Calculated properties

DFT-r2SCAN gives Na2SrC2O6 (space group R3) a formation energy of -2.09 eV/atom.

DFT-r2SCAN gives Au2YSi2 (space group I4/mmm) a formation energy of -0.60 eV/atom.

r2SCAN+rVV10 predicts that Bi4O7 (space group P-1) has a formation energy of -1.26 eV/atom.

DFT-PBE predicts that Ba2PdCd (space group Amm2) has a formation energy of -0.43 eV/atom.